Within HSE, C on O's site in La3BO3N2 (Pnma) (site 4c at 0.4 0.25 0.42) is found to have a transition level above valence band (-1/-2) of 1.95 eV and a transition level below conduction band (-1/-2) of 0.20 eV. Within r²SCAN, a dilute Si solute in β-Mn-type Co2Mo3N (remark: it replaces Co; with a chemical potential of 0.0 eV for the replaced atom) is found to have a heat of solution from its element of -1.35 eV. Within r²SCAN+rVV10, a (100) slab of ordered Mg0.25Cd0.75Se (P-43m) (outermost layer half a plane of Cd, subsurface 2 Se) is found to have an outer atoms move out from slab middle (Cd) of -1.34 Å. Within HSE, a Dy dopant on a Zr site in ZrMg6O8 (Fm-3m) (remark: further charges may be stable; The perfect crystal gains by a distortion that a defect or a carrier set off in another calculation, so it is probably unstable at 0 K, and these numbers are for the undistorted form; 4f levels left out) is found to have a transition level above valence band (0/-1) of 1.10 eV and a transition level below conduction band (0/-1) of 5.12 eV. Within r²SCAN with HSE06 band edges, a Mg dopant on an Al site in AlZnAsSe (R3m) is found to have a transition level above valence band (0/-1) of 0.08 eV and a transition level below conduction band (0/-1) of 2.34 eV. Within r²SCAN, a (101) slab of Ni2YSi2 (I4/mmm) (outermost layer half a plane of Y, subsurface Ni) is found to have a surface energy of 1.97 J/m². Within r²SCAN, the complex formed by a Si-on-Hf antisite defect and a Si-on-Hf antisite defect in HfSiO4 (I41/amd) is found to have a binding energy (positive if they attract) (Si_Hf(+1) + Si_Hf(+1) → Si_Hf–Si_Hf(+2)) of 1.08 eV, a binding energy (positive if they attract) (Si_Hf(0) + Si_Hf(+1) → Si_Hf–Si_Hf(+1)) of 1.09 eV, a binding energy (positive if they attract) (Si_Hf(0) + Si_Hf(0) → Si_Hf–Si_Hf(0)) of 0.92 eV and a binding energy (positive if they attract) (Si_Hf(-1) + Si_Hf(-1) → Si_Hf–Si_Hf(-2)) of 3.01 eV. A vacant Bi site in BiSe2 (C2/m) (growth conditions most conducive to defect formation) was studied in r²SCAN+rVV10 with HSE06 band edges (remark: further charges may be stable), where its formation energy with Fermi level in mid gap equals 1.03 eV. The (011) surface of Sr2ZrTe4 (Pbam) (ending in Te over Sr, from the bulk band edges) was studied in HSE, where its electron affinity equals 3.75 eV. Within r²SCAN+rVV10, a neutral vacant Bi site in BiSb3Te6 (R3m) (Bi-rich regime) is found to have a unrelaxed formation energy of 2.05 eV. A Zn self-interstitial in ZnTe (F-43m) was studied in HSE, where its transition level above valence band (+2/+1) equals 1.14 eV, its transition level below conduction band (+2/+1) equals 1.18 eV, its transition level above valence band (+1/0) equals 1.36 eV and its transition level below conduction band (+1/0) equals 0.96 eV. The (10-10) surface of Zr2NiP2 (P63/mmc) (ending in P (out of Zr2P) over 2 Zr (out of Zr2P) and Ni2P2) was studied in r²SCAN, where its work function equals 4.13 eV. Within r²SCAN, the (100) surface of Th6Mn23-type Zr6Fe23 (Fm-3m) (ending in 4 Fe over 4 Fe and Zr and, on the other side, ending in Zr4Fe3 over 4 Fe) is found to have a mean surface energy of 2.17 J/m² and a mean tensile surface stress averaged over directions of 1.7 N/m. Within r²SCAN, a (0001) slab of V2Zr (P63/mmc) (outermost layer 3 V, subsurface Zr) is found to have a work function of 4.34 eV. Within r²SCAN with HSE06 band edges, a Zr-on-Ca antisite defect in orthorhombic perovskite ZrCaO3 (remark: further charges may be stable) is found to have an emission width at 300 K (hole capture at charge +1) of 0.65 eV. Within r²SCAN+U, a (0001) slab of CrYTeO6 (P-31c) (outermost layer half a plane of Y, subsurface 3 O, from the bulk band edges) is found to have an electron affinity of 3.80 eV. Within r²SCAN, the (100) surface of Cu2(AsO4)Cl (P21/m) (ending in half a plane of Cu over Cl) is found to have an empty surface states below conduction bottom of 0.44 eV and a tensile surface stress averaged over directions of 0.1 N/m. An I dopant on a Te site in Y2BaTe4 (Pnma) (4c lattice site at (0.37, 0.25, 0.53) in reduced coordinates) was studied in r²SCAN+rVV10 with HSE06 band edges, where its transition level above valence band (+1/0) equals 1.38 eV and its transition level below conduction band (+1/0) equals 0.03 eV. Within r²SCAN+rVV10, a (11-1) slab of K3BAs2 (C2/c) (outermost layer K, subsurface As) is found to have a tensile surface stress averaged over directions of 0.2 N/m. A Sb self-interstitial in CdKSb (P4/nmm) (growth conditions most conducive to defect formation) was studied in r²SCAN+rVV10 with HSE06 band edges, where its formation energy with Fermi level at valence band top (charge +2) equals 2.33 eV, its formation energy with Fermi level at valence band top (charge +1) equals 1.99 eV, its formation energy with Fermi level at valence band top (charge 0) equals 2.34 eV and its formation energy with Fermi level at valence band top (charge -1) equals 2.82 eV. A (10-10) slab of AuThSi (P-6m2) (outermost layer half a plane of Au, subsurface Si) was studied in r²SCAN, where its work function equals 4.41 eV. A (101) slab of TmN3O9 (P21/c) (outermost layer O (out of NO3), subsurface O (out of NO), half a plane of O, N (out of NO), TmO, NO2 (out of NO3) and NO2) was studied in r²SCAN+rVV10, where its surface energy equals 0.32 J/m². A (112) slab of Pd3MnBa2Sb4 (P-4m2) (outermost layer PdSb, subsurface Ba2MnPdSb2) was studied in r²SCAN+rVV10, where its tensile surface stress averaged over directions equals 0.3 N/m. A (010) slab of TlNaK2O3 (P21/c) (outermost layer K, subsurface K and NaTlO, from the bulk band edges) was studied in HSE, where its ionization potential equals 4.73 eV. Within r²SCAN+rVV10, the (010) surface of SrGa2Te4 (Cccm) (ending in half a plane of Sr over Te) is found to have an outer atoms move out from slab middle (Sr) of -0.64 Å. Within r²SCAN+rVV10 with HSE06 band edges, O on As's site in MgCdGe2As4 (I-4) is found to have a transition level above valence band (0/-1) of 0.54 eV and a transition level below conduction band (0/-1) of 0.58 eV. Within r²SCAN+rVV10 with HSE06 band edges, As vacancy in Ca3AsCl3 (Pm-3m) (remark: further charges may be stable) is found to have a zero phonon line (electron capture at charge +2) of 2.24 eV, a relaxation energy (electron capture at charge +2) of 0.45 eV, a mean phonon energy (electron capture at charge +2) of 29 meV, a lower bound on the Huang Rhys factor (electron capture at charge +2) of 15.4, a classical barrier to nonradiative capture (electron capture at charge +2) of 1.79 eV and an emission peak if radiative (electron capture at charge +2) of 1.79 eV. A (10-12) slab of RhNi2Te6 (P-31m) (outermost layer half a plane of Te, subsurface Ni, 2 Te and Rh) was studied in r²SCAN+rVV10, where its work function equals 4.72 eV. Within HSE, a (100) slab of Bi4O7 (P-1) (outermost layer half a plane of Bi2O2, subsurface BiO2, from the bulk band edges) is found to have an electron affinity of 3.23 eV. Within r²SCAN, the (001) surface of LuNiO3 (P21/c) (ending in half a plane of O over Ni, from the bulk band edges) is found to have an electron affinity of 5.32 eV. Within HSE, the complex formed by a Hf dopant on an Al site and H in an interstitial position in alpha-Al2O3 (R-3c) (remark: shallow levels aren't counted) is found to have a highest stable charge of 2 e and a lowest stable charge of -2 e. Within r²SCAN, a (001) slab of Al9Ir2 (P21/c) (outermost layer Ir, subsurface 2 Al) is found to have a work function of 4.42 eV.